Within DFT-PBE, BiBa2I (#166) is found to have a density of 5.29 g/cm³, an energy above competing phases of -62 meV/atom and a cohesive energy of 3.25 eV/atom. Within DFT (r2SCAN), Pd2FeMn (#123) is found to have a density of 9.40 g/cm³, an energy above competing phases of 88 meV/atom, a cohesive energy of 4.28 eV/atom and a states at Fermi level of 0.76 per eV per atom. La2Fe2O3Te2 (I4/mmm) was studied in DFT (r2SCAN), where its largest atomic moment equals 3.20 μB, its magnetisation equals 0.00 T and its lead of parallel spins over the best other order equals -25 meV per magnetic atom. Within hybrid DFT (HSE06), CuAuI2 (C2/m) is found to have a calculated least direct gap of 2.55 eV.